First-principles data

α-Al₂O₃, Zn_Al–Hᵢ complex, M_tot = 0 μ_B at q = 0, M_tot = 1 μ_B at q = -1, metastable state at q = 0; DD-r2SCAN (remark: one charge is never the lowest (negative U); such values missed their lab check); reorganization energy in charge state 0, from the optimized geometry of charge state -1: 4.51 eV
CuAu-type In₀.₅Ga₀.₅As, point defect As_Ga, spin-polarized, total moment 1 μB at charge state +1 and 0 μB at charge state 0; DD-r2SCAN (remark: such values missed their lab check); reorganization energy in charge state +1, from the optimized geometry of charge state 0: 0.12 eV; Huang–Rhys factor for lattice relaxation after the charge-state change 0 → +1, evaluated in charge state +1: 8.1; effective vibrational quantum ħΩ at charge +1 along the generalized coordinate Q between charge states +1 and 0: 14 meV; reorganization energy in charge state 0, from the optimized geometry of charge state +1: 0.12 eV; Huang–Rhys factor for lattice relaxation after the charge-state change +1 → 0, evaluated in charge state 0: 7.8; effective vibrational quantum ħΩ at charge 0 along the generalized coordinate Q between charge states +1 and 0: 14 meV
alpha-GeSe, point defect Cd_Ge; r2SCAN+rVV10 with HSE06 band edges (remark: a charge may not be stable; unreliable, as a larger cell changes the relaxation energy greatly); lattice reorganization energy λ (h⁺ capture, initial q = -1): 0.27 eV; mean phonon energy ħω for hole capture at q = -1: 18 meV
baddeleyite-type HfO₂, Sn_Hf–Hᵢ complex, M_tot = 0 μ_B at q = -1, M_tot = 1 μ_B at q = -2, metastable state at q = -2; HISS (remark: one charge is never the lowest (negative U); the pair isn't bound at some charges; from an extrapolated curve; such values missed their lab check); reorganization energy in charge state -2, from the optimized geometry of charge state -1: 1.23 eV; Huang–Rhys factor for lattice relaxation after the charge-state change -1 → -2, evaluated in charge state -2: 27